First-principles data

* Y2AgF8 (space group C2/m): DFT (PBEsol) calculated electronic band gap 0.0 eV
* monoclinic As2Te3, +2% biaxial strain in the (001) plane: DD-r2SCANH calculated electronic band gap 0.5 eV [experiment: unstrained As2Te3 (monoclinic, C2/m): band gap = 1.0 eV (0 K)]
* SnSb2S2Te2 (space group R3m), +1.6% uniaxial strain along [1-100]: rVV10 calculated electronic band gap 0.0 eV
* TaCr2 (space group Fd-3m), -2% uniaxial strain along [111]: HSE06 hybrid DFT calculated electronic band gap 0.0 eV